Simulation summary

According to a mean-field microkinetic model on optB88-vdW//rev-vdW-DF2 (worse than guessing on published processes), plasma-free ALD of Rh metal on Rh(111) with [RhCl(CO)2]2 and H2O2 (doses: 10 Pa for 2 s then 100 Pa for 10 s, with 5 s purges) (remark: this model missed its lab check; the model has no sink for the precursor's carbon, so any that stays limits growth; no growth of Rh, with solid RhO2 favoured; that may be false, as this functional puts deposition too far uphill) has a net growth per cycle (GPC) of Rh at 100 °C of 0.00 atoms/nm².
At the a mean-field microkinetic model on r²SCAN+rVV10//rev-vdW-DF2 (worse than guessing on published processes) level, thermal atomic layer deposition of RhSi from RhCl3 and then Si3H8 on the silicon-terminated RhSi(011) surface (MnP structure, b < a < c) (doses: 10 Pa for 2 s then 100 Pa for 10 s, with 5 s purges) (remark: this model missed its lab check; growth from the precursor alone may be false; some by-products' volatility is assumed; saturation is unsure, as dense layers rebuild the surface; self-limited growth; the amount may depend on the film's assumed reach) shows a net growth per cycle (GPC) of Rh at 200 °C of 5.9 atoms/nm² and a net growth per cycle (GPC) of Si at 200 °C of 7.9 atoms/nm².